DFT results

an O vacancy with added S near the interface of amorphous SiO2 on amorphous InGaZnO4 (model 2), 0.5 Å into the amorphous InGaZnO4 from interface 2 by HSE06 hybrid DFT (remark: one site in one model; this method missed its lab check) → a_iso (33S, atom with the most spin, q = +1) 41.9 MHz